Computed values

gas-phase ion-pair formation e⁻ + NbF5(NHMe2) → NbF5⁻ + HNMe2⁺ + e⁻ by ωB97M-V//ωB97X-D3(BJ) (remark: not checked against measurements) -> 0 K thermochemical threshold energy 7.63 eV